{"formula": "PbMg2SeTe2", "sg": "Imm2, #44", "case": "[010] axis strained by +2%, remaining dimensions unchanged", "xc": "HSE06@PBE", "calculated smallest direct gap [eV]": 2.208}
{"formula": "Mn2IrCo", "sg": "C2/m, #12", "xc": "DFT (PBEsol)", "remark": "not the ground state", "density of states within about 0.2 eV of the Fermi level [states/eV per atom]": 1.464, "mean Fermi velocity [10⁵ m/s]": 2.814, "spin polarisation near the Fermi level [%]": -9.51, "largest spin moment on one atom [μB]": 0.434}
{"formula": "ZnGa6SiN8", "sg": "Pm, #6", "xc": "hybrid DFT (HSE06)", "calculated band gap [eV]": 3.08}
{"formula": "TaSbO5", "sg": "I4mm, #107", "xc": "SevenNet-l3i5+D3(BJ) (machine-learned potential)", "lowest optical phonon at the zone centre (negative if imaginary) [cm⁻¹]": -141.3}